Compound; Space group; System; Method; Remark; avg. Fermi velocity v_F [10⁵ m/s]
GeSb; Fm3̄m; -; LDA; doubtful; 14.60
CuZnBa₂; P4/mmm; -; HSE06; doubtful; 4.283
SnAg₂Ca; Fm3̄m; -; PBEsol; doubtful; 9.392
NiAs-type TiSe; -; +2% biaxial strain in the (11-20) plane, other dimensions held; PBEsol; doubtful; 2.405